Formula, Symmetry, Method, Density [g/cm³], Energy above competing phases [meV/atom], Cohesive energy [eV/atom], States at Fermi level [per eV per atom]
ZrNb2Fe4Co, R3m, DFT-r2SCAN, 8.08, 80, 5.30, 0.84